Crystal & System & Method & Remark & Initial-state Ga 1s core-level binding energy shift relative to the Ga average in the defect-free film [eV] & Ga 1s binding energy shift without final-state effects, relative to the same atom in the absence of the defect [eV] \\
\hline
amorphous InGaZnO4 of low density (5.53 g/cm³) & Ga atom (bonded to 4 O; 3.77 Å from the defect) at an O vacancy (charge +2; the missing O was bonded to 1 In, 1 Ga and 1 Zn; nearest metals Ga at 2.0 Å, Zn at 2.1 Å, In at 2.3 Å, Ga at 2.6 Å and Ga at 3.3 Å) & DFT (r2SCAN) & not checked against measurements; a learned potential made the glass; includes a lasting rearrangement of the glass; without the cell's charged background, about 0.2 eV higher per unit of positive charge; with the core hole its sign may differ & 0.35 & 0.00 \\